Simulation summary

## bare W(110) versus amorphous Si3N4 with 4.3 NH2 and 4.3 NH per nm², initial uptake of MoCl5 after the inhibitor methanesulfonic acid (100 Pa; a layer with a one-molecule gap in each cell wherever it stays), precursor at 10 Pa
transition-state theory on r2SCAN+rVV10 (no better than guessing on published processes) results
remark: this method missed its lab check on sticking probabilities; first steps on ideal surfaces, not a film's selectivity; one patch of a glass that a learned potential made; the slab has a lower form; this approach missed its lab check on selectivity; uptake on Si3N4 is rough
base-10 logarithm of the uptake rate on W(110) relative to Si3N4 at 250 °C: 5.4